## Zr₂Ta₂AlC₃ in No. 156, neutral Al on the Ta site (Al_{Ta}) (site 4 of 4), pure-element reservoirs, 48-atom supercell
GGA-PBEsol results
defect formation energy: 2.60 eV

## WNi8 in I4/mmm, (001) surface, 5.3 Å film
MEAM (force field) results
specific surface energy: 1.99 J/m²

## Ti₃Se in No. 82
SevenNet-l3i5 (machine-learned potential) results
elastic stiffness c44: 38.83 GPa
VRH Poisson's ratio: 0.338
longitudinal sound speed in the polycrystalline material: 5.361 km s⁻¹
polycrystalline transverse sound velocity: 2.650 km s⁻¹
Debye characteristic temperature from elastic data: 348.5 K

## NaPd₃Ge₂ in No. 74, Pt replacing Pd (Pt_{Pd}) (site 2 of 2), 1 in every 18 substituted
HSE results
ΔE_sub: -0.01 eV

## europium sesquioxide in No. 12
r²SCAN results
density of electronic states g(E) within roughly 0.4 eV on either side of the Fermi level: 0.544 states/eV per atom
spin polarization around the Fermi energy: 100 %
largest single-site spin moment (m_max): 6.050 μ_B

## Mg2SeI2 in P-3m1, sheet, 2 layers
SCAN+rVV10 results
electron affinity: 3.33 eV

## Hf₆PtP₂ in No. 189
MACE-MPA-0 (machine-learned potential) results
min. optical phonon freq. at Γ (imag. as negative): 49.00 cm^-1

## Ti₄SiC₂S(112̄0) surface in No. 187, 4.6 Å slab
GGA-PBEsol results
specific surface energy: 2.56 J/m²

## TaP in I41md, (100) surface, 5.0 Å film
r2SCAN+SOC results
electron work function: 4.77 eV

## RbMn₃Cr₂S₈ in No. 12
SevenNet-l3i5 (machine-learned potential) results
bulk modulus B0: 15 GPa

## La₂NBi(100) surface in No. 129, 4.8 Å slab
BEEF-vdW results
ionization energy: 3.41 eV

## Al₅Ga₃Ge₄O₂₀ in No. 1
GGA-PBEsol results
reflectance at 589 nm: 8.897 %
RI at 589 nm: 1.850
k (589 nm): 0.000
RI at 193 nm: 2.031
k (193 nm): 0.467